In experiments on AlAu2Mn (Fm-3m), the saturation magnetisation is 0.406 T (low temperature, T to 0 K). DFT (r2SCAN) predicts that Heusler AlAu2Mn has a largest atomic moment of 4.10 μB, a magnetisation of 0.75 T, a size of the spin polarisation at Fermi level of 31 % and a lead of parallel spins over the best other order of 5 meV per magnetic atom.